DFT results

Pb3Si2C3 (Fmm2, No. 42)
functional: PET-OMat-S (machine-learned potential)
volume: 20.4 Å³ per atom

NaLuPo2 (R-3m), +1.6% uniaxial strain along [11-20]
functional: vdW-DF-C09
volume: 32.2 Å³ per atom

Co3InN (Pm-3m), on the lattice of Co3PdN
functional: GGA-PBEsol
density of states within about 0.2 eV of the Fermi level: 0.665 states/eV per atom
spin polarisation near the Fermi level: -26.78 %
largest spin moment on one atom: 0.791 μB

CaAg3Ga2 (Cmmm), -1% biaxial strain in the (001) plane
functional: HSE06
calculated band gap: 0.00 eV

B2 MnPd (Pm-3m), -2% biaxial strain in the (110) plane
functional: r²SCAN
remark: not the ground state
lowest optical phonon at the zone centre (negative if imaginary): 194.6 cm⁻¹

NaAgIn2S2Te2 (C2, No. 5)
functional: r²SCAN
mean distance from the In site to its 2 nearest neighbours: 2.506 Å

BaMgZnGa2 (I-4m2, No. 119), -1% uniaxial strain along [110]
functional: GGA-PBEsol
volume: 22.9 Å³ per atom

Sr2Au3Ga (Pmm2, No. 25)
functional: PET-OMat-S (machine-learned potential)
remark: without LO-TO splitting
highest zone-center phonon frequency: 173 cm⁻¹